1. MoCl5* → MoCl4* + Cl* on Mo(110) already carrying 3.6 × 10¹⁴ CH3/cm², supercell area of 1.12 nm²: harmonic transition-state theory on rev-vdW-DF2 (remark: this method missed its lab check on clean surfaces' barriers; the saddle has no imaginary mode on a rigid slab; the layer rearranges into a higher form than its reference, and a lower one may exist; may be too fast, as any rise to the separated fragments isn't counted) log10 of the reactive sticking probability at 300 °C, assuming no blocking by the layer 0.0
2. the reaction Ru(EtCp)(dmpd)* → Ru(dmpd)* + (EtCp)* on Ru(0001) precovered with 0.6 dmpd per nm², 1.59 nm² cell, dmpd: 2,4-dimethylpentadienyl: harmonic transition-state theory on RPBE//rev-vdW-DF2 (remark: any barrier to entering the layer is left out; DFT didn't follow the whole path; the saddle is mainly another motion than the bond's breaking; may be too fast, as any rise to the separated fragments isn't counted) log10 of the reactive sticking probability at 300 °C, assuming no blocking by the layer -25.0